DFT results

tetragonal Ti8Co3Ag (P4/mmm, No. 123) / EAM (force field) / shear modulus (Hill average): 35.82 GPa / Young's modulus (Hill average): 97.36 GPa / elastic constant C11: 147.2 GPa / elastic constant C12: 80.00 GPa / elastic constant C13: 113.6 GPa / elastic constant C33: 138.1 GPa
orthorhombic LuFeSi (Pnma, No. 62) / PET-OMat-S (machine-learned potential) / shear modulus (Hill average): 65.06 GPa / Young's modulus (Hill average): 165.8 GPa / Poisson's ratio (Hill average): 0.274 / longitudinal speed of sound in a polycrystal: 4.807 km/s / transverse speed of sound in a polycrystal: 2.682 km/s / elastic Debye temperature: 354.0 K
rhombohedral KIrS2 (R-3m, No. 166) / MACE-MPA-0 (machine-learned potential) / shear modulus (Hill average): 35.67 GPa / Young's modulus (Hill average): 90.68 GPa / elastic constant C11: 150.9 GPa / elastic constant C12: 41.17 GPa / elastic constant C13: 35.14 GPa / elastic constant C33: 89.59 GPa
Ta3Nb2Rh (P4/mmm) / SevenNet-l3i5 (machine-learned potential) / shear modulus (Hill average): 38.27 GPa / Young's modulus (Hill average): 108.2 GPa / elastic constant C11: 267.4 GPa / elastic constant C12: 192.5 GPa / elastic constant C13: 183.3 GPa / elastic constant C33: 241.6 GPa